Relaxed structures from a DFT study of these cases, among others:
- the reaction OH(surface) + HBr(g) → Br(surface) + H2O(g) on a rearranged form of amorphous InGaZnO4 with OH, after replacing 0.9 OH per nm² by Br
- the reaction OH(surface) + 1/2 Br2(g) → Br(surface) + 1/2 O2(g) + 1/2 H2(g) on a rearranged form of amorphous InGaZnO4 with OH, after replacing 0.9 OH per nm² by Br
- the reaction OH(surface) + HBr(g) → Br(surface) + H2O(g) on a rearranged form of amorphous InGaZnO4 with OH, after replacing 1.7 OH per nm² by Br
- the reaction OH(surface) + 1/2 Br2(g) → Br(surface) + 1/2 O2(g) + 1/2 H2(g) on a rearranged form of amorphous InGaZnO4 with OH, after replacing 1.7 OH per nm² by Br
- the removal of one surface atom as ZnBr2(g) on a rearranged form of amorphous InGaZnO4 with OH, after replacing 1.7 OH per nm² by Br
- the reaction OH(surface) + HBr(g) → Br(surface) + H2O(g) on a rearranged form of amorphous InGaZnO4 with OH, after replacing 3.4 OH per nm² by Br
- the reaction OH(surface) + 1/2 Br2(g) → Br(surface) + 1/2 O2(g) + 1/2 H2(g) on a rearranged form of amorphous InGaZnO4 with OH, after replacing 3.4 OH per nm² by Br
- the removal of one surface atom as GaBr3(g) on a rearranged form of amorphous InGaZnO4 with OH, after replacing 3.4 OH per nm² by Br

They can include metastable forms and reference structures, such as a clean host or a free molecule. Learned potentials proposed many of the starting structures, and made any amorphous part.

The surface at one coverage (BrGa12H13In12O54Zn12), relaxed in r2SCAN+rVV10 with the first 49 atoms held:
104
Lattice="10.829 0 0 0.3179 10.7511 0 0 0 32" pbc="T T F"
H 6.159 1.301 2.038
H 9.985 6.903 2
O 6.706 1.677 2.732
H 1.831 8.44 2.737
O 10.09 6.826 2.95
O 8.868 9.608 3.05
H 6.772 5.285 3.134
O 2.513 8.651 3.381
H 3.297 10.146 3.561
Zn 3.717 7.121 3.902
Zn 6.086 3.032 4.03
O 6.423 4.947 3.963
O 2.601 5.678 4.016
In 7.698 0.346 4.124
Zn 0.766 6.134 4.088
Ga 9.493 8.29 4.071
O 3.888 10.652 4.162
O 5.386 7.717 4.442
O 4.489 2.702 5.114
O 0.259 7.92 5.051
O 1.716 3.176 5.243
Zn 1.709 9.127 5.236
Ga 4.83 9.322 5.173
O 7.258 2.042 5.269
In 2.622 1.39 5.402
H 9.552 5.044 5.396
O 10.501 5.272 5.447
O 6.345 10.305 5.376
O 8.415 7.617 5.45
In 3.377 4.463 5.578
In 6.727 6.307 5.645
O 9.246 10.389 5.787
O 0.994 0.127 5.881
O 3.435 8.629 6.243
In 5.629 1.426 6.6
O 8.09 4.944 6.619
O 4.987 5.459 6.582
Ga 10.218 0.599 6.681
O 9.913 2.411 6.734
Zn 8.079 2.971 6.749
In 10.23 7.105 6.838
In 7.68 9.351 6.783
In 0.573 3.853 6.89
O 3.678 0.929 7.12
O 2.184 5.177 7.183
Zn 4.381 7.154 7.381
O 6.287 7.765 7.385
O 6.467 2.804 7.964
Zn 2.419 8.977 7.968
O 0.559 8.534 7.797
O 6.629 0.122 8.004
O 1.441 2.212 8.135
Zn 5.807 4.619 8.193
O 10.409 5.438 8.194
O 8.771 8.267 8.436
O 9.878 0.304 8.535
Ga 2.873 1.216 8.754
Ga 8.798 4.889 8.856
O 3.357 7.425 8.941
Ga 7.102 7.525 9.047
Ga 10.267 9.282 9.09
In 2.405 5.446 9.24
O 7.167 5.704 9.211
O 8.824 3.016 9.34
O 2.834 10.249 9.314
In 7.348 1.434 9.411
O 4.31 4.585 9.443
In 10.712 2.168 9.464
O 6.11 8.58 10.151
Zn 4.171 8.651 10.246
O 3.483 1.938 10.345
O 1.071 3.905 10.385
H 1.072 7.382 10.645
Ga 4.685 3.312 10.681
O 11.071 8.942 10.679
O 9.178 5.081 10.843
O 1.374 6.45 10.769
O 8.009 0.052 10.858
O 6.437 2.784 10.882
Zn 1.77 10.151 11.023
O 0.483 1.123 11.18
Ga 7.13 9.484 11.439
Ga 10.983 5.241 11.526
Ga 7.841 3.766 11.601
O 3.167 9.078 11.817
In 1.961 2.582 11.894
O 8.273 8.109 11.855
Zn 9.493 0.648 12.001
O 3.718 3.873 12.19
Ga 8.428 6.338 12.241
O 8.971 2.512 12.4
Zn 10.229 8.402 12.37
H 3.777 9.55 12.408
O 5.806 10.074 12.512
O 7.223 5.092 12.675
H 9.748 2.98 12.771
O 10.215 6.511 12.771
O 0.495 3.924 12.902
H 5.665 0.148 12.972
H 4.158 3.952 13.042
O 10.255 10.075 13.324
H 0.585 4.279 13.793
H 11.046 10.306 13.825
Br 2.401 1.075 13.911

The surface at one coverage (Br2Ga12H12In12O53Zn12), relaxed in r2SCAN+rVV10 with the first 49 atoms held:
103
Lattice="10.829 0 0 0.3179 10.7511 0 0 0 32" pbc="T T F"
H 6.159 1.301 2.038
H 9.985 6.903 2
O 6.706 1.677 2.732
H 1.831 8.44 2.737
O 10.09 6.826 2.95
O 8.868 9.608 3.05
H 6.772 5.285 3.134
O 2.513 8.651 3.381
H 3.297 10.146 3.561
Zn 3.717 7.121 3.902
Zn 6.086 3.032 4.03
O 6.423 4.947 3.963
O 2.601 5.678 4.016
In 7.698 0.346 4.124
Zn 0.766 6.134 4.088
Ga 9.493 8.29 4.071
O 3.888 10.652 4.162
O 5.386 7.717 4.442
O 4.489 2.702 5.114
O 0.259 7.92 5.051
O 1.716 3.176 5.243
Zn 1.709 9.127 5.236
Ga 4.83 9.322 5.173
O 7.258 2.042 5.269
In 2.622 1.39 5.402
H 9.552 5.044 5.396
O 10.501 5.272 5.447
O 6.345 10.305 5.376
O 8.415 7.617 5.45
In 3.377 4.463 5.578
In 6.727 6.307 5.645
O 9.246 10.389 5.787
O 0.994 0.127 5.881
O 3.435 8.629 6.243
In 5.629 1.426 6.6
O 8.09 4.944 6.619
O 4.987 5.459 6.582
Ga 10.218 0.599 6.681
O 9.913 2.411 6.734
Zn 8.079 2.971 6.749
In 10.23 7.105 6.838
In 7.68 9.351 6.783
In 0.573 3.853 6.89
O 3.678 0.929 7.12
O 2.184 5.177 7.183
Zn 4.381 7.154 7.381
O 6.287 7.765 7.385
O 6.467 2.804 7.964
Zn 2.419 8.977 7.968
O 0.556 8.538 7.796
O 6.623 0.119 8.003
O 1.449 2.208 8.133
Zn 5.803 4.618 8.205
O 10.406 5.439 8.196
O 8.763 8.273 8.432
O 9.892 0.307 8.528
Ga 2.877 1.211 8.754
Ga 8.792 4.891 8.853
O 3.367 7.424 8.948
Ga 7.097 7.54 9.059
Ga 10.253 9.287 9.088
In 2.418 5.436 9.24
O 7.164 5.718 9.218
O 8.829 3.015 9.315
O 2.857 10.236 9.321
In 7.364 1.433 9.395
In 10.715 2.172 9.457
O 4.314 4.566 9.467
O 6.108 8.63 10.166
Zn 4.161 8.679 10.242
O 3.483 1.912 10.355
O 1.088 3.889 10.386
H 1.077 7.366 10.627
Ga 4.688 3.281 10.698
O 11.083 8.916 10.657
O 8.087 0.007 10.772
O 9.185 5.049 10.843
O 1.379 6.435 10.763
O 6.449 2.771 10.865
Zn 1.745 10.15 11.004
O 0.477 1.117 11.165
Ga 7.222 9.469 11.412
Ga 0.166 5.218 11.52
Ga 7.836 3.742 11.617
O 8.323 8.047 11.722
O 3.112 9.043 11.809
In 1.958 2.555 11.904
Zn 9.492 0.637 12.005
O 3.735 3.806 12.23
Ga 8.449 6.302 12.221
Zn 10.262 8.364 12.346
O 8.978 2.493 12.396
H 3.619 9.47 12.512
O 7.228 5.082 12.677
H 9.756 2.961 12.765
O 10.228 6.485 12.773
O 0.496 3.905 12.899
H 4.184 3.807 13.082
Br 5.979 10.4 13.109
O 10.233 10.033 13.297
H 0.587 4.259 13.791
H 10.996 10.273 13.837
Br 2.228 1.044 13.956

The surface at one coverage (Br4Ga12H10In12O51Zn12), relaxed in r2SCAN+rVV10 with the first 49 atoms held:
101
Lattice="10.829 0 0 0.3179 10.7511 0 0 0 32" pbc="T T F"
H 6.159 1.301 2.038
H 9.985 6.903 2
O 6.706 1.677 2.732
H 1.831 8.44 2.737
O 10.09 6.826 2.95
O 8.868 9.608 3.05
H 6.772 5.285 3.134
O 2.513 8.651 3.381
H 3.297 10.146 3.561
Zn 3.717 7.121 3.902
Zn 6.086 3.032 4.03
O 6.423 4.947 3.963
O 2.601 5.678 4.016
In 7.698 0.346 4.124
Zn 0.766 6.134 4.088
Ga 9.493 8.29 4.071
O 3.888 10.652 4.162
O 5.386 7.717 4.442
O 4.489 2.702 5.114
O 0.259 7.92 5.051
O 1.716 3.176 5.243
Zn 1.709 9.127 5.236
Ga 4.83 9.322 5.173
O 7.258 2.042 5.269
In 2.622 1.39 5.402
H 9.552 5.044 5.396
O 10.501 5.272 5.447
O 6.345 10.305 5.376
O 8.415 7.617 5.45
In 3.377 4.463 5.578
In 6.727 6.307 5.645
O 9.246 10.389 5.787
O 0.994 0.127 5.881
O 3.435 8.629 6.243
In 5.629 1.426 6.6
O 8.09 4.944 6.619
O 4.987 5.459 6.582
Ga 10.218 0.599 6.681
O 9.913 2.411 6.734
Zn 8.079 2.971 6.749
In 10.23 7.105 6.838
In 7.68 9.351 6.783
In 0.573 3.853 6.89
O 3.678 0.929 7.12
O 2.184 5.177 7.183
Zn 4.381 7.154 7.381
O 6.287 7.765 7.385
O 6.467 2.804 7.964
Zn 2.419 8.977 7.968
O 0.551 8.513 7.902
O 6.568 0.073 7.958
O 1.544 2.353 8.187
O 10.411 5.533 8.205
Zn 5.687 4.582 8.268
Ga 8.688 4.979 8.444
O 9.998 0.349 8.531
O 8.753 8.318 8.451
Ga 2.915 1.215 8.86
O 3.291 7.341 8.9
Ga 7.102 7.547 9.093
Ga 10.241 9.349 9.094
O 8.92 3.282 9.159
O 7.179 5.717 9.203
In 2.296 5.449 9.275
O 3.022 10.138 9.322
In 10.77 2.176 9.524
In 6.531 1.258 9.583
O 4.263 4.638 9.622
O 4.439 1.697 9.872
O 5.975 8.503 10.177
Zn 4.079 8.598 10.181
O 1.051 4.07 10.538
O 1.581 1.318 10.632
Ga 4.787 3.308 10.733
O 1.233 6.644 10.763
O 10.75 9.623 10.864
O 7.83 10.72 10.901
O 6.616 2.924 10.989
Ga 8.398 3.369 10.965
Zn 1.858 10.219 11.028
H 1.787 7.292 11.252
O 9.694 2.131 11.438
O 9.139 4.99 11.35
O 8.266 7.905 11.499
Ga 6.987 9.23 11.556
Ga 0.192 5.373 11.711
O 2.809 8.66 11.701
Zn 9.188 0.353 11.781
In 1.714 2.7 12.151
Zn 10.188 8.409 12.245
O 3.782 3.366 12.294
Ga 8.441 6.326 12.438
H 3.256 8.796 12.549
O 10.22 6.657 12.926
H 4.213 2.935 13.043
O 0.932 4.367 13.145
Br 5.608 9.676 13.342
Br 6.66 5.575 13.64
Br 1.877 0.873 13.909
Br 9.577 10.074 13.946
H 0.558 4.442 14.027

The surface at one coverage (Br6Ga12H8In12O49Zn12), relaxed in r2SCAN+rVV10 with the first 49 atoms held:
99
Lattice="10.829 0 0 0.3179 10.7511 0 0 0 32" pbc="T T F"
H 6.159 1.301 2.038
H 9.985 6.903 2
O 6.706 1.677 2.732
H 1.831 8.44 2.737
O 10.09 6.826 2.95
O 8.868 9.608 3.05
H 6.772 5.285 3.134
O 2.513 8.651 3.381
H 3.297 10.146 3.561
Zn 3.717 7.121 3.902
Zn 6.086 3.032 4.03
O 6.423 4.947 3.963
O 2.601 5.678 4.016
In 7.698 0.346 4.124
Zn 0.766 6.134 4.088
Ga 9.493 8.29 4.071
O 3.888 10.652 4.162
O 5.386 7.717 4.442
O 4.489 2.702 5.114
O 0.259 7.92 5.051
O 1.716 3.176 5.243
Zn 1.709 9.127 5.236
Ga 4.83 9.322 5.173
O 7.258 2.042 5.269
In 2.622 1.39 5.402
H 9.552 5.044 5.396
O 10.501 5.272 5.447
O 6.345 10.305 5.376
O 8.415 7.617 5.45
In 3.377 4.463 5.578
In 6.727 6.307 5.645
O 9.246 10.389 5.787
O 0.994 0.127 5.881
O 3.435 8.629 6.243
In 5.629 1.426 6.6
O 8.09 4.944 6.619
O 4.987 5.459 6.582
Ga 10.218 0.599 6.681
O 9.913 2.411 6.734
Zn 8.079 2.971 6.749
In 10.23 7.105 6.838
In 7.68 9.351 6.783
In 0.573 3.853 6.89
O 3.678 0.929 7.12
O 2.184 5.177 7.183
Zn 4.381 7.154 7.381
O 6.287 7.765 7.385
O 6.467 2.804 7.964
Zn 2.419 8.977 7.968
O 6.596 0.096 7.942
O 0.576 8.509 7.869
O 1.53 2.395 8.212
O 10.351 5.519 8.19
Zn 5.697 4.591 8.252
Ga 8.633 4.945 8.445
O 8.803 8.303 8.388
O 9.997 0.303 8.512
Ga 2.926 1.243 8.881
O 3.294 7.346 8.899
Ga 10.276 9.302 9.103
O 8.939 3.253 9.16
O 7.147 5.712 9.187
Ga 7.165 7.565 9.184
In 2.379 5.468 9.284
O 3.008 10.132 9.384
In 10.736 2.054 9.495
H 10.915 6.401 9.476
In 6.563 1.256 9.578
O 4.309 4.645 9.635
O 4.464 1.708 9.876
O 5.94 8.672 10.072
O 0.697 6.66 10.21
Zn 4.078 8.596 10.153
O 1.636 1.411 10.59
Ga 4.838 3.316 10.744
O 1.367 4.223 10.791
O 10.859 9.679 10.832
O 7.923 10.725 10.852
O 6.654 2.906 10.999
Ga 8.435 3.333 10.982
O 8.143 7.805 11.052
Zn 1.946 10.311 11.109
O 9.173 4.975 11.268
O 9.728 2.085 11.413
Ga 7.032 9.245 11.467
Ga 0.182 5.408 11.596
Zn 9.249 0.286 11.806
In 1.848 2.691 12.204
Ga 8.503 6.448 12.221
Br 2.737 8.052 12.213
O 3.906 3.357 12.35
Zn 10.935 8.392 12.268
O 10.28 6.724 12.74
H 4.385 2.927 13.069
Br 5.955 9.631 13.431
Br 6.792 5.723 13.543
Br 2.18 0.522 13.563
Br 0.638 4.155 13.906
Br 9.829 9.912 13.889

The surface at one coverage (Br8Ga12H6In12O47Zn12), relaxed in r2SCAN+rVV10 with the first 49 atoms held:
97
Lattice="10.829 0 0 0.3179 10.7511 0 0 0 32" pbc="T T F"
H 6.159 1.301 2.038
H 9.985 6.903 2
O 6.706 1.677 2.732
H 1.831 8.44 2.737
O 10.09 6.826 2.95
O 8.868 9.608 3.05
H 6.772 5.285 3.134
O 2.513 8.651 3.381
H 3.297 10.146 3.561
Zn 3.717 7.121 3.902
Zn 6.086 3.032 4.03
O 6.423 4.947 3.963
O 2.601 5.678 4.016
In 7.698 0.346 4.124
Zn 0.766 6.134 4.088
Ga 9.493 8.29 4.071
O 3.888 10.652 4.162
O 5.386 7.717 4.442
O 4.489 2.702 5.114
O 0.259 7.92 5.051
O 1.716 3.176 5.243
Zn 1.709 9.127 5.236
Ga 4.83 9.322 5.173
O 7.258 2.042 5.269
In 2.622 1.39 5.402
H 9.552 5.044 5.396
O 10.501 5.272 5.447
O 6.345 10.305 5.376
O 8.415 7.617 5.45
In 3.377 4.463 5.578
In 6.727 6.307 5.645
O 9.246 10.389 5.787
O 0.994 0.127 5.881
O 3.435 8.629 6.243
In 5.629 1.426 6.6
O 8.09 4.944 6.619
O 4.987 5.459 6.582
Ga 10.218 0.599 6.681
O 9.913 2.411 6.734
Zn 8.079 2.971 6.749
In 10.23 7.105 6.838
In 7.68 9.351 6.783
In 0.573 3.853 6.89
O 3.678 0.929 7.12
O 2.184 5.177 7.183
Zn 4.381 7.154 7.381
O 6.287 7.765 7.385
O 6.467 2.804 7.964
Zn 2.419 8.977 7.968
O 6.663 0.129 7.944
O 0.593 8.464 7.86
O 1.507 2.222 8.072
Zn 5.602 4.546 8.307
O 8.81 8.294 8.325
Ga 8.426 4.887 8.448
O 10.189 5.55 8.358
O 9.982 0.284 8.502
Ga 2.936 1.24 8.872
O 3.392 7.398 8.954
Ga 10.272 9.278 9.095
O 7.011 5.755 9.183
Ga 7.152 7.606 9.164
O 8.895 3.33 9.309
In 2.454 5.525 9.303
O 2.959 10.161 9.349
In 10.725 2.079 9.401
In 6.681 1.314 9.569
O 4.229 4.529 9.683
O 4.509 1.627 9.837
Zn 4.162 8.774 10.128
O 6.037 8.847 10.063
O 1.001 4.013 10.204
Ga 10.597 5.361 10.252
O 1.003 6.653 10.463
O 1.67 1.453 10.652
O 6.621 3.032 10.809
Ga 4.767 3.184 10.804
O 10.888 9.45 10.792
O 7.82 0.129 10.921
O 8.21 7.829 10.903
Zn 1.747 10.374 11.003
Ga 8.388 3.387 11.265
O 9.12 5.143 11.334
O 9.911 2.248 11.361
Ga 7.235 9.36 11.395
Zn 0.663 7.924 11.811
In 1.098 2.791 12.121
Ga 8.295 6.557 12.204
Zn 9.062 0.726 12.317
Br 3.055 8.624 12.369
Br 3.807 3.077 12.92
Br 6.322 5.878 13.098
Br 0.284 0.35 13.584
Br 7.919 2.551 13.608
Br 9.931 7.595 13.649
Br 6.568 9.636 13.564
Br 0.611 4.44 13.893
